{"compound": "NaCl-type SrO", "system": "neutral interstitial hydrogen atom (Hᵢ), in the oxygen-rich limit, using a cell of 32 atoms", "method": "PBE", "ΔE_f [eV]": 2.29}
{"compound": "rock-salt YSb", "space_group": "#225", "system": "(110) surface plane, film thickness 8.7 Å", "method": "PBEsol", "surface energy γ [J m⁻²]": 1.15}
{"compound": "Si7Ge", "space_group": "Cm", "system": "Ga substituting for Ge, 1 in 4", "method": "r²SCAN", "computed largest eigenvalue gap in the neighborhood of the Fermi level [eV]": 0.332, "computed energy separation between the highest filled and lowest empty states [eV]": 0.000}
{"compound": "Ta2NbGe6", "space_group": "C222", "system": "(001) surface, 13.6 Å film", "method": "LDA", "computed energy gap [eV]": 0.00}